DFT results

When Ni_Al in 2H-AlN (charge +1, spin 1, about C3v symmetry, nucleus: Al with 4 N at 1.88 to 1.90 Å, 3.14 Å from the atom with the most spin, mean of 6 alike) is calculated with hybrid DFT (HSE06) (remark: may be spin-contaminated; the isotropic part lacks core polarization), the principal ²⁷Al hyperfine value (smallest in size) is 0.86 MHz, the principal ²⁷Al hyperfine value (middle in size) is 1.41 MHz and the principal ²⁷Al hyperfine value (largest in size) is 4.15 MHz.